{"formula": "theta-Al2O3", "sg": "C2/m", "case": "(100) surface, 5.8 Å film", "xc": "GGA-PBE", "mean distance to the nearest neighbour [Å]": 1.802, "distance between the film's outermost nuclei [Å]": 3.936, "shortest distance between two atoms [Å]": 1.783}
{"formula": "rutile GeO2(110) surface", "sg": "P4_2/mnm", "case": "15.6 Å thick layer", "xc": "r2SCAN meta-GGA", "mean distance to the nearest neighbour [Å]": 1.851, "distance between the film's outermost nuclei [Å]": 15.00, "shortest distance between two atoms [Å]": 1.789}
{"formula": "pyrite-type CuSe2(110) surface", "case": "8.7 Å thick layer", "xc": "GGA-PBE", "mean distance to the nearest neighbour [Å]": 2.412, "distance between the film's outermost nuclei [Å]": 8.594, "shortest distance between two atoms [Å]": 2.367}
{"formula": "orthorhombic PtSn4(001) surface", "sg": "Ccce", "case": "12.8 Å thick layer", "xc": "GGA-PBEsol", "mean distance to the nearest neighbour [Å]": 2.693, "distance between the film's outermost nuclei [Å]": 11.64, "shortest distance between two atoms [Å]": 2.627}
{"formula": "B27 TiSi(100) surface", "case": "16.3 Å thick layer", "xc": "GGA-PBE", "mean distance to the nearest neighbour [Å]": 2.475, "distance between the film's outermost nuclei [Å]": 14.72, "shortest distance between two atoms [Å]": 2.385}
{"formula": "NbCoTe2", "sg": "P21/c", "case": "sheet, 2 layers", "xc": "PBE+D3(BJ)", "mean distance to the nearest neighbour [Å]": 2.535, "height between the outermost atoms [Å]": 11.82, "mean spacing of the layers [Å]": 7.117}
{"formula": "tetragonal SrGa4(100) surface", "sg": "I4/mmm", "case": "4.4 Å thick layer", "xc": "GGA-PBEsol", "mean distance to the nearest neighbour [Å]": 2.782, "distance between the film's outermost nuclei [Å]": 2.485, "shortest distance between two atoms [Å]": 2.633}
{"formula": "hexagonal MgLiP(10-10) surface", "sg": "P-62m", "case": "22.7 Å thick layer", "xc": "GGA-PBE", "mean distance to the nearest neighbour [Å]": 2.546, "distance between the film's outermost nuclei [Å]": 21.09, "shortest distance between two atoms [Å]": 2.432}
{"formula": "MgTiO3", "sg": "C2/m", "case": "(001) surface, 17.8 Å film", "xc": "GGA-PBE", "mean distance to the nearest neighbour [Å]": 1.914, "distance between the film's outermost nuclei [Å]": 16.46, "shortest distance between two atoms [Å]": 1.806}
{"formula": "tetragonal ordered W0.5Mo0.5Si2(101) surface", "sg": "P4/mmm", "case": "8.9 Å thick layer", "xc": "GGA-PBEsol", "mean distance to the nearest neighbour [Å]": 2.541, "distance between the film's outermost nuclei [Å]": 7.640, "shortest distance between two atoms [Å]": 2.513}
{"formula": "ferroelectric LiNbO3(11-20) surface", "sg": "R3c", "case": "10.3 Å thick layer", "xc": "r2SCAN meta-GGA", "mean distance to the nearest neighbour [Å]": 1.876, "distance between the film's outermost nuclei [Å]": 9.603, "shortest distance between two atoms [Å]": 1.762}
{"formula": "rhombohedral FePd(11-20) surface", "sg": "R-3m", "case": "8.0 Å thick layer", "xc": "GGA-PBEsol", "mean distance to the nearest neighbour [Å]": 2.532, "distance between the film's outermost nuclei [Å]": 6.710, "shortest distance between two atoms [Å]": 2.419}